Crystal & Space group & Case & Functional & Remark & Result & experiment \\
\hline
Sr$_2$Zn$_4$In$_3$Ge & C222, #21 & lead replacing indium ($\mathrm{Pb_{In}}$) (4-fold site), 1/9 substitution & r²SCAN+SOC & doubtful: it includes the strain energy of another functional's geometry & substitution energy 0.21 eV & - \\
Co2AuS4 & I41/amd & neutral S vacancy, 28-atom cell, from the pure elements & SevenNet-l3i5 (machine-learned potential) & - & formation energy E$_f$ 1.55 eV & - \\
CdZn$_3$Se$_2$Te$_2$ & Cm, #8 & (010) surface plane, 6.3 Å thick film & PBEsol & - & calculated energy band gap 1.97 eV & - \\
Au$_3$NbTe$_4$ & P-43m, #215 & arsenic replacing tellurium ($\mathrm{As_{Te}}$), 1/16 substitution & HSE06 & - & calculated largest energy gap near the Fermi level 1.418 eV; calculated HOMO-LUMO gap 0.000 eV & - \\
Ba2SnO4 & Ama2 & - & HSE06 & - & heat of formation -2.32 eV/atom & - \\
Ba$_4$Ag$_2$N & - & slab cut parallel to the (010) plane, film thickness ~12 Å, plane indexed on the ordered lattice, Pb replacing the outermost Ba atoms & HISS & - & E$_{vac}$ − E$_F$ 2.99 eV & - \\
MgIr$_4$ & I4/m, #87 & (110) surface plane, 12.9 Å thick film & LDA & - & electronic DOS in a window of about ±0.2 eV centered on the Fermi energy 0.858 states/eV per atom & - \\
H2MnAsO5 & C2/c & neutral O vacancy (next to 1 As and 1 Mn), 36-atom cell & PBEsol & not the ground state & calculated largest energy gap near the Fermi level 0.627 eV; calculated HOMO-LUMO gap 0.627 eV & - \\
Y$_2$LuScO$_6$ & P-6m2, #187 & (11-20) surface plane, 5.4 Å thick film & PBEsol & - & E$_{vac}$ − E$_{VBM}$ 4.37 eV & - \\
LaCuO$_3$ & R-3c, #167 & - & optPBE-vdW & - & electronic DOS in a window of about ±0.4 eV centered on the Fermi energy 0.256 states/eV per atom & - \\
VSiSb & P4/nmm & (100) surface, 8.8 Å film & HSE06 & - & electronic DOS in a window of about ±0.2 eV centered on the Fermi energy 0.218 states/eV per atom; spin polarization near E$_F$ -81.50 %; highest spin moment of any atom 1.934 μB & - \\
Zr2Br3ClI4 & P1 & - & r²SCAN0 & doubtful: it includes the strain energy of another functional's geometry & ΔE$_{mix}$ vs. C2/c ZrBr$_2$I$_2$ and C2/c ZrCl$_2$I$_2$ 0.350 meV atom⁻¹ & - \\
MgAlInSnO$_6$ & R3, #146 & - & MACE-MPA-0 (machine-learned potential) & - & B$_0$ 169 GPa & - \\
Nb$_4$CrN$_5$ & I4/m, #87 & (001) surface plane, 6.5 Å thick film & HSE06 & - & E$_{vac}$ − E$_F$ 2.84 eV & - \\
TiPt & P4/mmm, #123 & (110) surface plane, 9.8 Å thick film & HSE06 & - & E$_{vac}$ − E$_F$ 4.31 eV & - \\
Rb$_2$AuCuTe$_2$ & C2/m, #12 & (010) surface plane, 8.1 Å thick film & MGGAC & - & E$_{vac}$ − E$_{VBM}$ 3.26 eV & - \\
TiRh3 & Pm-3m & Cr substituting for Ti, 1 in 8 & optB86b-vdW & doubtful: it includes the strain energy of another functional's geometry & substitution energy 2.00 eV & - \\
Hf$_2$PdSi$_2$ & Immm, #71 & aluminum replacing silicon ($\mathrm{Al_{Si}}$), 1/16 substitution & r²SCAN & - & unit-cell parameter a 3.795 angstrom; cell parameter along the b axis 5.379 angstrom; unit cell dimension c 8.114 angstrom; average distance from the dopant site to its 3 nearest neighbors 2.421 angstrom; volumetric strain based on volume per atom 0.520 % & - \\
Cu$_{10}$Sn$_5$Te$_{13}$I$_2$ & P1, #1 & dopants close together & PBEsol & doubtful: the average over energy may be far from the value at the Fermi level itself, and can even change the other way & electronic DOS in a window of about ±0.4 eV centered on the Fermi energy 0.364 states/eV per atom & - \\
V$_5$Ga$_2$C$_3$ & R-3m, #166 & neutral vanadium-site vacancy ($\mathrm{v_{V}}$) (site 3 of 3), cell size N$_{atoms}$ = 40 & PBEsol & - & electronic DOS in a window of about ±0.4 eV centered on the Fermi energy 0.472 states/eV per atom & - \\
Ti3MoIr2 & Cmmm & (100) surface, 8.7 Å film & r²SCAN & - & electronic DOS in a window of about ±0.2 eV centered on the Fermi energy 0.657 states/eV per atom & - \\
ZrRhZnIn & F-43m & (110) surface, 6.9 Å film & r²SCAN & - & electronic DOS in a window of about ±0.2 eV centered on the Fermi energy 0.675 states/eV per atom & - \\
cobalt aluminide (CoAl) & P3m1, #156 & (11-20) surface plane, 4.0 Å thick film & HSE06 & - & calculated energy band gap 0.00 eV & bulk CoAl (Pm-3m): band gap = 0 eV (metallic, no gap) \\
Hf$_5$In & P4/mmm, #123 & - & PBEsol & - & heat of formation -0.07 eV/atom & - \\
CuC3NH4I & - & sheet & PBEsol & - & E$_{vac}$ − E$_{VBM}$ 4.41 eV & - \\
La$_2$Ni$_2$Sn & P4/mbm, #127 & (100) surface plane, 7.5 Å thick film & r²SCAN & doubtful & electronic DOS in a window of about ±0.2 eV centered on the Fermi energy 0.716 states/eV per atom & - \\
Nb$_2$V$_3$Al & P6$_3$/mmc, #194 & manganese replacing niobium ($\mathrm{Mn_{Nb}}$), 1/12 substitution & r²SCAN & - & substitution energy 0.81 eV & - \\
LaIr$_3$Pt$_2$ & P6/mmm, #191 & neutral iridium on the platinum site ($\mathrm{Ir_{Pt}}$), cell size N$_{atoms}$ = 36 & HSE06 & - & electronic DOS in a window of about ±0.4 eV centered on the Fermi energy 0.572 states/eV per atom & - \\
cinnabar (mercury sulfide) & - & sodium replacing mercury ($\mathrm{Na_{Hg}}$), 1/12 substitution & r²SCAN+rVV10 & - & calculated largest energy gap near the Fermi level 1.444 eV; calculated HOMO-LUMO gap 0.000 eV & undoped HgS (red HgS, P3121): band gap = 2.1 eV \\
PtGaSi & F-43m, #216 & lead replacing silicon ($\mathrm{Pb_{Si}}$), 1/8 substitution & HSE06 & - & electronic DOS in a window of about ±0.4 eV centered on the Fermi energy 0.270 states/eV per atom & - \\
2H-niobium diselenide & P6$_3$/mmc, #194 & sulfur replacing selenium ($\mathrm{S_{Se}}$), 1/16 substitution & r²SCAN & doubtful: it includes the strain energy of another functional's geometry & substitution energy -0.47 eV & - \\
Ta$_3$Sn & Pm-3n, #223 & antimony replacing tantalum ($\mathrm{Sb_{Ta}}$), 1/24 substitution & optB86b-vdW & - & electronic DOS in a window of about ±0.4 eV centered on the Fermi energy 0.804 states/eV per atom & - \\